First-principles data

Y4Hf3 [I4/mmm]
functional: r2SCAN+SOC
density of states N(E) averaged over approximately E_F ± 0.4 eV: 1.391 states/eV per atom

AlCoRuNb [P4mm, no. 99], neutral point defect Co_{Ru} (next to 4 Al, 1 Co, 4 Nb and 5 Ru), 48 atoms per supercell, pure elements as reference
functional: r2SCAN+rVV10
remark: not the ground state; doubtful: it includes the strain energy of another functional's geometry
ΔE_f: 0.84 eV

Y₅LaSb₃As₃ [Cm, no. 8]
functional: DFT (r2SCAN)
ΔE_f: -1.60 eV per atom

In₆AuPd₅ [P2/m, no. 10], neutral point defect Au_{Pd} (site 1 of 3), 24 atoms per supercell, pure elements as reference
functional: DFT (r2SCAN)
ΔE_f: 1.02 eV

Ga₆Co₄TiSc [Amm2, no. 38]
functional: hybrid DFT (HSE06)
ΔE_f: -0.18 eV per atom

rock-salt AgCl [Fm-3m], (001) surface, 16.3 Å film
functional: PBE0@PBE
calculated direct gap E_g,dir: 4.568 eV
measured: bulk AgCl (Fm-3m): smallest direct gap 5.15 eV (single crystal, direct transition at zone centre)

(010) Ta₂Mg₂O₇ surface [P1̄, no. 2], slab thickness = 15.4 Å
functional: MACE-MPA-0 (machine-learned potential)
surface formation energy: 0.90 J/m²

AlIrRuTi [F4̄3m, no. 216]
functional: DFT (r2SCAN)
unit cell dimension a: 6.061 angstrom
ρ: 10.98 g/cm^3
mean nearest-neighbor separation: 2.624 angstrom
minimum nearest-neighbour distance: 2.624 angstrom

AlAu₂Ca [R3̄m, no. 166]
functional: hybrid DFT (HSE06)
calculated E_g: 0.00 eV

Ta₆BaO₁₆ [Amm2, no. 38], point defect P_{O} (site 4 of 10), 1 in every 32 substituted
functional: DFT (LDA)
net magnetic moment of the simulation cell (spin only): 1 Bohr magnetons
largest atomic spin magnetic moment: 0.642 Bohr magnetons

Ga₂In₂Se₃Te [Pm, no. 6], 2D sheet, 1 layer thick
functional: HSE06+D3
remark: doubtful
valence band maximum below the vacuum level: 6.37 eV

NbFeO₄ [C2/m, no. 12], point defect F_{O} (site 2 of 4), 1 in every 24 substituted
functional: hybrid DFT (HSE06)
remark: not the ground state
ΔE_sub: -0.80 eV

(112̄0) Si₃C surface [P6̄m2, no. 187], slab thickness = 8.5 Å
functional: hybrid DFT (HSE06)
valence band maximum below the vacuum level: 5.07 eV

MgSc2Sn [P4/mmm], neutral Sc-on-Sn antisite, 32-atom cell
functional: DFT (r2SCAN)
density of states N(E) averaged over approximately E_F ± 0.4 eV: 0.958 states/eV per atom

Al₂GaN₃ [C2/m, no. 12], point defect P_{N} (site 1 of 4), 1 in every 18 substituted
functional: hybrid DFT (HSE06)
ΔE_sub: 5.28 eV

CdHgZn2Te4 [Cm]
functional: hybrid DFT (HSE06)
ΔE_f: -0.51 eV per atom

(100) In₃Hf₂Mg surface [Cmmm, no. 65], slab thickness = 8.3 Å
functional: hybrid DFT (HSE06)
E_vac − E_F: 4.09 eV

MnZnAsO [P4/nmm, no. 129], neutral point defect As_{Mn}, 32 atoms per supercell, pure elements as reference
functional: DFT (r2SCAN)
ΔE_f: 3.27 eV

Pt₅MgAs [P4/mmm, no. 123], point defect Si_{As}, 1 in every 4 substituted
functional: DFT (r2SCAN)
density of states N(E) averaged over approximately E_F ± 0.4 eV: 0.455 states/eV per atom

BiNO₄ [Aem2, no. 39], 2D sheet, 2L
functional: DFT (LDA)
E_vac − E_CBM: 5.74 eV

Ni₄Pt₄FeMn₂ [Immm, no. 71]
functional: SevenNet-0 (machine-learned potential)
remark: doubtful: it relaxed to a cell whose proportions differ from the given one's by over 8%
θ_D from the mean sound velocity: 258.0 K

Hf₃Si₂ [P4/mbm, no. 127], point defect Au_{Hf} (4-fold site), 1 in every 24 substituted
functional: DFT (r2SCAN)
unit cell dimension a: 6.968 angstrom
unit-cell parameter c: 3.668 angstrom
mean distance between the dopant and its 4 nearest neighbours: 2.798 angstrom
change in average atomic volume: -0.729 %

MnCu₂SiS₄ [I4̄2m, no. 121]
functional: PET-OMat-S (machine-learned potential)
lowest optical phonon frequency at Γ (imaginary shown as negative): 81.09 cm-1

MoLa₃O₆ [R3̄, no. 148], neutral point defect V_{O} (next to 1 Mo), 40-site supercell
functional: hybrid DFT (HSE06)
remark: not the ground state; doubtful: the result may have an error that comes from the set-up or the analysis
average outward displacement of the defect's nearest neighbors: -0.123 angstrom